First-principles data

crystal  space group  system  functional  remark  result
K2NbOBr5  P2  no spin  r2SCAN+rVV10  -  theoretical density 3.43 g cm⁻³; cohesion energy 3.81 eV atom⁻¹
SrMgZn4P4  #11  -  DFT-r2SCAN  -  magnetization M 0.00 μ_B/atom
KCd(NO2)3  #146  -  DFT-HSE06  -  computed E_g 4.14 eV
Ra2ZnSi  P63/mmc  -  DFT-PBEsol  -  theoretical density 6.09 g cm⁻³; DOS at the Fermi level 0.67 per eV per atom
Sb2Br9  #164  -  r2SCAN+rVV10  -  solar absorptance of a flat surface 85 %; Q_LSP (−ε′/ε″) at 633 nm 0.00; reflectivity R(λ = 633 nm) 12 %
InCl3  #12  window: 120 400  optB86b-vdW  -  wavenumber of the most intense Raman band in the 120–400 cm⁻¹ region 259 cm^-1; highest Γ-point phonon frequency without LO–TO splitting 276 cm^-1
Sr2ZnAs2  #59  -  DFT-HSE06  -  mean atomic volume 27.3 Å³/atom
LiMoO3  #62  -  DFT-r2SCAN  the magnetic order is undecided  magnetization M 0.00 μ_B/atom
Sr2ZnP2  #59  -  DFT-r2SCAN  -  m_e* 0.32 m₀
Cs2PtSn2  #65  -  r2SCAN+rVV10  -  magnetization M 0.00 μ_B/atom
Cs2CeBr6  Fm-3m  element: Cs  PBEsol, harmonic  -  lowest optical phonon frequency at Γ (PBEsol, negative if imaginary) 16 cm^-1; GGA-PBEsol frequency of the top Gamma-point phonon excluding the LO shift 203 cm^-1; lowest cell-doubling zone-boundary phonon frequency from PBEsol (imaginary frequencies given as negative) 18 cm^-1; most negative imaginary-mode wavenumber calculated with the PBEsol functional (0 if none) 0 cm^-1; maximum phonon frequency (PBEsol) 220 cm^-1; average phonon frequency (PBEsol) 77 cm^-1
HgV2TeO8  #81  -  DFT-HSE06  -  computed minimum direct energy gap 3.87 eV
Hf4CN2S2  #164  wavelength: 633, thickness: 10  PBEsol, for the best-conducting or the mean polarisation  -  lowest plasmon energy for the most conductive or the average polarisation 1.74 eV
ThCoSi2  #63  -  r2SCAN, from the Fermi surface  -  average plasma frequency 4.11 eV
NaLiO  #194  -  DFT-r2SCAN  -  theoretical density 2.46 g cm⁻³; cohesion energy 3.44 eV atom⁻¹
NaBa2TlPo4  #121  -  DFT-r2SCAN  -  clamped-ion dielectric permittivity ε(∞) 10.73
Ag2PtBr6  #87  -  r2SCAN+rVV10  -  computed minimum direct energy gap 1.21 eV
Li2CdGeTe4  #82  -  DFT-HSE06  -  computed E_g 1.77 eV
Na2CrSe2  #72  -  r2SCAN+rVV10  -  mean atomic volume 23.6 Å³/atom
Sn2SeS  #26  -  rev-vdW-DF2  -  computed minimum direct energy gap 0.84 eV
B6Bi  #221  -  DFT-r2SCAN  -  theoretical density 6.08 g cm⁻³; formation energy with respect to competing phases 371 meV per atom; cohesion energy 5.26 eV atom⁻¹; DOS at the Fermi level 0.28 per eV per atom
CaRu2As2  #139  -  PBEsol with the coupling to phonons  -  Sommerfeld coefficient 4.36 mJ/(mol K²)
TiVReOs  #216  -  DFT-r2SCAN  -  formation energy from the elements -0.55 eV atom⁻¹
KMgP  #129  -  r2SCAN, of the electrons alone  -  index of refraction 2.311; birefringence δ 0.222